Calculated properties

compound, system, method, remark, "log10 k (s⁻¹) for barrier crossing from the adsorbed state, 800 °C", "log10 k (s⁻¹) for barrier crossing from the adsorbed state, 1000 °C"
Si(110):H, "reaction GeCl2(g) + H* → GeHCl2* (insertion in a surface bond) at a surface Si atom, in-plane supercell area 1.25 nm²", transition-state theory on ωB97M-V//r2SCAN+rVV10, not checked against measurements, 5.7, 6.8